According to r2SCAN meta-GGA, AlAsO$_6$Pb (P312) has an electronic permittivity by r2SCAN of 5.17.
According to r2SCAN meta-GGA, the (110) surface plane of ringwoodite (Mg$_2$O$_4$Si) has a surface energy of 1.94 J/m2.
At the r²SCAN+U level, α-Ga2O3 (R-3c) shows a calculated least direct gap of 3.81 eV. In the lab, Ga2O3 (R-3c) shows a smallest direct gap of 5.3 eV (α (corundum)).
At the HSE06 hybrid DFT level, CsAsTe (P-421c) shows a calculated least direct gap of 2.37 eV.
At the phonons at Γ and the response to a field (r²SCAN+rVV10) level, AsMg$_2$P$_3$Sn$_2$ (C2) shows a static permittivity, as AMSET was given it of 10.9 and a polar phonon's effective energy of 40 meV.
At the anisotropic Eliashberg theory in PBEsol level, InNb$_2$Zr$_2$ (P4/nmm) shows a superconducting temperature by anisotropic Eliashberg theory of 7.9 K.
According to r²SCAN+rVV10, NiS$_2$ (P$\bar{3}$m1) has a net moment of 0.00 μB/atom.
According to GGA-PBEsol, MgO (Fm$\bar{3}$m) (temperature: 300) has a lattice thermal conductivity along c at 300 K by the Boltzmann equation in PBEsol of 53.64 W/(m K). In the lab, it shows a thermal conductivity of 37.7 W/(m K) (298 K).
At the r2SCAN meta-GGA level, MoTi$_2$Zr (Fm$\bar{3}$m) shows an energy of formation of 0.09 eV/atom.
At the G₀W₀@r²SCAN (with r²SCAN's spin-orbit coupling added) level, BeTe (P63mc) shows a calculated least direct gap by G0W0 with spin-orbit coupling of 3.91 eV and a calculated excess of the least direct gap over the band gap by G0W0 with spin-orbit coupling of 0.77 eV.
According to HSE06 hybrid DFT, CeO$_{10}$Th$_4$ (I4/mmm) has an energy of formation of -3.91 eV/atom.
According to r²SCAN's bands fitted to HSE06's (with spin-orbit coupling), Ga4SnSb2Te (I-42m) has a band gap of the bands used, in HSE06 with spin-orbit coupling of 0.63 eV.
At the r²SCAN+rVV10 level, CsInSb4 (Fdd2) shows a shear modulus of 13 GPa and a Young's modulus of 35 GPa.
According to r²SCAN+rVV10, B$_6$Hf$_2$V (P6/mmm) has a net moment of 0.00 μB/atom.
According to Eliashberg theory (on r²SCAN's linear response, with PBEsol's spin-orbit correction), In$_5$Te$_6$ (R$\bar{3}$m) (spin-orbit: if heavy) has a coherence length without defects in r2SCAN, with any correction for spin-orbit coupling of 253 nm, a spread of the superconducting gap over the Fermi surface in r2SCAN, with any correction for spin-orbit coupling of 31 % and a product of λ and the phonons' mean square energy in r2SCAN, with any correction for spin-orbit coupling of 52 meV².
According to an independent-particle absorption spectrum (r²SCAN, shifted to G0W0's gap), Dy$_2$Se$_3$ (Pnma) (remark: 4f levels left out) has a calculated height of the onset of absorption above the band gap of 0.67 eV, a birefringence at 589 nm of 0.132 and a refractive index at 589 nm of 3.10.